Calculations on the reaction N-H* + Hf(NMe2)4 → N-Hf(NMe2)3* + HNMe2 (first ligand exchange) on GaN(10-10) with NH2 on every surface Ga and H on every surface N, one per atom (0.99 nm² surface cell) with ωB97M-V//r2SCAN+rVV10 (remark: not checked against measurements) yield a pre-reaction adsorption energy, negative when bound of -1.29 eV, a reaction energy ΔE, separated reactants → separated products of -0.96 eV, a reaction energy for the lowest-energy site found, between separated reactants and separated products of -1.04 eV, a reaction energy excluding product desorption (separated reactants to adsorbed products) of -1.32 eV and a desorption energy of the gaseous product of 0.36 eV.
Calculations on the reaction BCl3(g) + H* → BCl2* + HCl(g) (exchange with a surface group; the two bonds swap partners) at a surface Ge atom on (2×1) phase of H-covered Ge(001) (2.56 nm² surface cell) with rev-vdW-DF2//r2SCAN+rVV10 (remark: not checked against measurements) yield a pre-reaction adsorption energy, negative when bound of -0.29 eV, a reaction energy ΔE, separated reactants → separated products of 0.48 eV, a reaction energy excluding product desorption (separated reactants to adsorbed products) of 0.30 eV and a desorption energy of the gaseous product of 0.17 eV.
With RPBE//r2SCAN+rVV10, we obtain for the etch step (*Ge)(*GeH)(*Si)Si(OH) + H2O(g) → (*Ge)(*GeH)Si(OH)2 + *SiH (H2O breaking the Si-Si back bond) on Si0.5Ge0.5(100) with coadsorbed OH (on every dimer Si) and H (on every dimer Ge) in an alternating-side pattern along the row (target Si bound before the step to O at 1.66 Å, another Si at 2.36 Å and two Ge neighbours at 2.40 and 2.47 Å, 2.36 Å bond severed, in-plane cell area 1.22 nm²) (remark: not checked against measurements; one random arrangement of the alloy) an initial-state adsorption energy E_ad (negative for binding) of -0.26 eV and a reaction energy from separated reactants to product of -0.05 eV.
Calculations on the etch step (*C)3SiH + H2O(g) → (*C)3Si(OH) + H2(g) (H2O replacing H) on H-covered 4H-SiC(0001) with one adatom bound to each topmost Si (0.98 nm² surface cell) with HSE06-D3(BJ)//r2SCAN+rVV10 with a CCSD(T) cluster correction (remark: not checked against measurements; on the hexagonally stacked one of this polytype's two terraces) yield an initial-state adsorption energy E_ad (negative for binding) of -0.10 eV, an overall reaction energy (isolated reactants to isolated products) of -0.90 eV, a final-state energy relative to the separated reactants (products still adsorbed) of -0.95 eV and a desorption energy of the gas-phase product of 0.06 eV.
Calculations on the etch step (*N)2(*NH)ZrF + H2O(g) → (*N)2ZrF(OH)···*NH2 (H2O adding across the Zr-N back bond (to *NH); Zr in place of the reacting Si atom; the site also has a dative bond to *NH) on β-Si3N4(0001) slab capped with 6.0 NH2/nm² and 6.0 NH/nm² (1.50 nm² surface cell) with r2SCAN+rVV10 (remark: not checked against measurements) yield an initial-state adsorption energy E_ad (negative for binding) of -0.81 eV and a reaction energy from separated reactants to product of -1.14 eV.
Calculations on the reaction O-MoCl4* + SiH4 → O-MoHCl3* + SiH3Cl (ligand swap with a co-reactant; following O-H* + MoCl5 → O-MoCl4* + HCl; the grafted Mo is bonded to one O of the surface) on α-cristobalite SiO2(101) with 4.9 Q3 silanols (single Si-OH) per nm² (1.63 nm² surface cell) with HSE06-D3(BJ)//r2SCAN+rVV10 (remark: not checked against measurements) yield a pre-reaction adsorption energy, negative when bound of -0.19 eV, a reaction energy ΔE, separated reactants → separated products of 0.00 eV, a reaction energy excluding product desorption (separated reactants to adsorbed products) of -0.48 eV and a desorption energy of the gaseous product of 0.48 eV.
Calculations on the reaction SnH4(g) → SnH3* + H* (dissociative adsorption) at the two atoms of one dimer (bare Si and bare Si) on otherwise H-terminated Si(001)-(2×1) (2.36 nm² surface cell) with HSE06-D3(BJ)//r2SCAN+rVV10 (remark: not checked against measurements) yield a pre-reaction adsorption energy, negative when bound of -0.68 eV and a reaction energy relative to the separated reactants of -2.82 eV.
Calculations on the ligand transfer F* + HCl → Cl* + HF, which hands Cl to a top Zr atom (originally bonded to 5 F and 3 O) on fluorinated (-111)-oriented slab of monoclinic ZrO2 with 18.0 × 10¹⁴ fluorine atoms per cm² (1.33 nm² surface cell) with HSE06-D3(BJ)//r2SCAN+rVV10 (remark: not checked against measurements; the starting site has a lower form; the surface is metastable, as it has a lower form) yield a binding energy of the reactant on the surface before reaction (negative if bound) of -0.39 eV.
Calculations on the reaction MoCl5 → MoCl4* + Cl* (dissociative adsorption) on monolayer h-BN (1.35 nm² supercell) with HSE06-D3(BJ)//r2SCAN+rVV10 (remark: not checked against measurements) yield a reactant E_ad (negative for exothermic adsorption) of -0.68 eV.
Calculations on the reaction O-H* + HfCl4 → O-HfCl3* + HCl (first ligand exchange) on hydroxylated monoclinic HfO2(001), with 7.6 bridging OH per nm² (1.06 nm² cell) with HSE06-D3(BJ)//r2SCAN+rVV10 (remark: not checked against measurements) yield a pre-reaction adsorption energy, negative when bound of -3.06 eV, a reaction energy ΔE, separated reactants → separated products of -1.76 eV, a reaction energy for the lowest-energy site found, between separated reactants and separated products of -2.28 eV, a reaction energy excluding product desorption (separated reactants to adsorbed products) of -2.24 eV and a desorption energy of the gaseous product of 0.48 eV.
With rev-vdW-DF2//r2SCAN+rVV10, we obtain for the reaction PH3(g) → PH2* + H* (dissociative adsorption; PH2 goes to the Si atom and H to the Sn atom) at the two atoms of one dimer (bare Si and bare Sn) on clean Si(001)-(2×1) surface (2.36 nm² surface cell) (remark: not checked against measurements) a pre-reaction adsorption energy, negative when bound of -1.24 eV, a reaction energy relative to the separated reactants of -1.28 eV and a reaction energy for the lowest-energy site found, from separated reactants to product of -1.41 eV.
Calculations on the reaction PH3(g) → PH2* + H* (dissociative adsorption; PH2 goes to the Si atom and H to the Ge atom) at the two atoms of one dimer (bare Si and bare Ge) on clean Si0.75Ge0.25(001)-(2×1) at the in-plane lattice constant of Si (−1.0% strain) (2.36 nm² surface cell) with RPBE//r2SCAN+rVV10 (remark: not checked against measurements; one random arrangement of the alloy) yield a pre-reaction adsorption energy, negative when bound of -0.67 eV and a reaction energy relative to the separated reactants of -1.18 eV.
With r2SCAN+rVV10, we obtain for the reaction Hf(NMe2)4 → Hf(NMe2)3* + NMe2* (dissociative adsorption) on clean ruthenium (0001) surface (1.01 nm² surface cell) (remark: not checked against measurements) a pre-reaction adsorption energy, negative when bound of -4.00 eV, a reaction energy relative to the separated reactants of -3.41 eV and a reaction energy for the lowest-energy site found, from separated reactants to product of -4.07 eV.
With r2SCAN+rVV10, we obtain for the reaction N-H* + BCl3 → N-BCl2* + HCl (first ligand exchange) on AlN(10-10), with one NH2 on each top Al and one H on each top N (0.93 nm² cell) (remark: not checked against measurements) a reactant E_ad (negative for exothermic adsorption) of -1.67 eV, an overall reaction energy ΔE (isolated reactants → isolated products) of -0.41 eV, a net energy change from isolated reactants to isolated products at the most favorable site examined of -1.14 eV, an energy change on going from infinitely separated reactants to surface-bound products, before any desorb of -1.62 eV and a desorption energy of the gas-phase product of 1.21 eV.
With RPBE//r2SCAN+rVV10, we obtain for the etch step CHF3(g) → CHF2 (on 1 Cu) + F (on 3 Cu) (CHF3 breaking its C-F bond) on clean Cu(111) slab (0.88 nm² surface cell) (remark: not checked against measurements) a binding energy of the reactant on the surface before reaction (negative if bound) of 0.15 eV and a reaction energy from the separated reactants to the product of 1.25 eV.
Calculations on the reaction AsH3(g) → AsH2* + H* (dissociative adsorption; AsH2 goes to the Al atom and H to the As atom) at two bonded surface atoms (bare Al and bare As) on clean AlAs(110) (1.36 nm² cell) with HSE06-D3(BJ)//r2SCAN+rVV10 (remark: not checked against measurements) yield a pre-reaction adsorption energy, negative when bound of -1.01 eV, a reaction energy relative to the separated reactants of -0.44 eV and a reaction energy for the lowest-energy site found, from separated reactants to product of -1.01 eV.
With rev-vdW-DF2//r2SCAN+rVV10, we obtain for the etch step HF(g) → F (on 3 Mo) + H (on 3 Mo) (HF breaking its H-F bond) on clean Mo(110) slab (1.12 nm² surface cell) (remark: not checked against measurements) a binding energy of the reactant on the surface before reaction (negative if bound) of -0.31 eV and a reaction energy from the separated reactants to the product of -1.97 eV.
Calculations on the reaction O-SiMe3* + AlMe3 → O-AlMe2* + SiMe4 (inhibitor's displacement; following O-H* + SiMe3(NMe2) → O-SiMe3* + HNMe2; the grafted Si is bonded to one O of the surface) on α-Al2O3(0001), hydroxylated, 15.3 bridging OH groups/nm² (1.37 nm² surface cell) with HSE06-D3(BJ)//r2SCAN+rVV10 (remark: not checked against measurements) yield a pre-reaction adsorption energy, negative when bound of -0.73 eV and a reaction energy for the lowest-energy site found, between separated reactants and separated products of -1.41 eV.
With rev-vdW-DF2//r2SCAN+rVV10, we obtain for the ligand transfer F* + Si(CH3)4 → CH3* + SiF(CH3)3, which hands CH3 to a top Ti atom (originally bonded to 4 O and 2 F) on fluorinated anatase TiO2(101), with 10.3 F per nm² (1.16 nm² surface cell) (remark: not checked against measurements) a binding energy of the reactant on the surface before reaction (negative if bound) of -0.29 eV, an overall reaction energy, separated reactants to separated products of 0.37 eV, an E(adsorbed products) − E(separated reactants) of 0.07 eV and a product desorption energy of 0.30 eV.
Calculations on the reaction O-H* + Ta(NtBu)(NEt2)3 → O-Ta(NtBu)(NEt2)2* + HNEt2 (first ligand exchange) on hydroxylated hexagonal La2O3(0001) at a coverage of 10.0 OH per nm² (1.20 nm² surface cell) with rev-vdW-DF2//r2SCAN+rVV10 (remark: not checked against measurements) yield a pre-reaction adsorption energy, negative when bound of -1.12 eV, a reaction energy ΔE, separated reactants → separated products of -1.71 eV, a reaction energy for the lowest-energy site found, between separated reactants and separated products of -1.93 eV and a reaction energy excluding product desorption (separated reactants to adsorbed products) of -1.09 eV.